Computed values

α-cristobalite SiO2(101) with 4.9 single silanols per nm², band of the symmetric Si-C stretch of CH3 bonded to Si (mixed with the symmetric Si-O stretch of O bonded to two Si; one mode per cell) at the reacting site before the step O-SiMe3* + GaMe3 → O-GaMe2* + SiMe4 (earlier: SiMe3(NMe2) binds at O-H and loses NMe2 as HNMe2), 1.6 nm² cell by r2SCAN+rVV10 (remark: not checked against measurements; less sure, as it couples to atoms that were held) → infrared intensity (per cell, field normal to the surface) 5.9 km/mol
(10-10) surface of β-Si3N4 bearing 4.5 NH2 and 4.5 NH per square nanometer, band of the N-H stretch of NH bonded to two Si (2 modes per cell) at the reacting site before the step N-H* + Hf(NMe2)4 → N-Hf(NMe2)3* + HNMe2, cell area 1.3 nm² by PBEsol (remark: not checked against measurements) → infrared intensity (per cell, field normal to the surface) 6.3 km/mol